Simulation summary

compound; symmetry; system; functional; remark; result
Au2Br8Cl4Cu2KRb3; P-4m2, no. 115; -; DFT (r2SCAN); -; heat of formation -1.20 eV/atom
Al3As2GaP2; P-4m2, no. 115; neutral Al-on-As antisite defect (AlAs), supercell size: 32 atoms, reference: pure elements; DFT (r2SCAN); doubtful; defect formation energy 4.00 eV
Rh4Sc2SnZn; R-3m, no. 166; -; PET-OMat-S (machine-learned potential); -; compression modulus 151 GPa
rhombohedral bismuth triselenide; R-3m, no. 166; vanadium on the Bi site, 1 out of 14; r2SCAN+rVV10; doubtful: the run may have ended in a false, metastable or unconverged electronic or spin state; largest atomic spin magnetic moment 2.160 μ_B
Ba2CaS3(100) slab; Immm, no. 71; film 8.6 angstroms in thickness; PET-MAD-S 1.6+D3(BJ) (machine-learned potential); -; surface energy 0.89 J m⁻²
LuBiO3; Pnma; -; MN15; -; "calculated largest eigenvalue gap in the neighborhood of the Fermi level 5.700 eV; calculated HOMO-LUMO energy gap ΔEHL 5.700 eV"
Au3In4Sn2; P-3m1, no. 164; -; DFT-PBEsol; -; near-Fermi-level density of states (DOS, window half-width ≈ 0.4 eV) 0.350 states/eV per atom
MoSe4Ta; Pmma, no. 51; 2D form, 4-layer-thick film; r2SCAN+D3(BJ); -; near-Fermi-level density of states (DOS, window half-width ≈ 0.2 eV) 0.529 states/eV per atom
RaCd2P2; I4/mmm; -; DFT (r2SCAN); -; "calculated largest eigenvalue gap in the neighborhood of the Fermi level 0.641 eV; calculated HOMO-LUMO energy gap ΔEHL 0.641 eV"
GeIn2Te; I-42d, no. 122; -; hybrid DFT (HSE06); -; calculated lowest direct band-gap energy E_dir 0.378 eV
In3La3RhSn2; P31m, no. 157; neutral vacant Sn site (VSn), supercell size: 27 atoms, reference: pure elements; GAM; doubtful: it includes the strain energy of another functional's geometry; defect formation energy 1.55 eV
LiNb3O8; Cm; Mg substituting for Li, 1 in 4; DFT-PBEsol; doubtful: the moment doesn't fit the electron count, so bands are partly filled on this k-mesh; "net spin magnetisation per cell 0.505 μ_B; largest atomic spin magnetic moment 0.095 μ_B"
SnSi15; Cm; -; SCAN; -; calculated HOMO-LUMO energy gap ΔEHL 0.000 eV
CaCu4Si3; P4/mmm, no. 123; neutral vacant Cu site (VCu), 32-atom supercell; DFT (r2SCAN); -; "avg. 1NN radial relaxation around the defect (+ outward, − inward) -0.008 angstrom; largest host-atom relaxation distance 0.061 angstrom"
Al6CuNi4Rh; Amm2, no. 38; -; optB86b-vdW; -; near-Fermi-level density of states (DOS, window half-width ≈ 0.4 eV) 0.386 states/eV per atom
H6PtRb2; Fm-3m, no. 225; -; DFT-PBEsol; -; heat of formation -0.45 eV/atom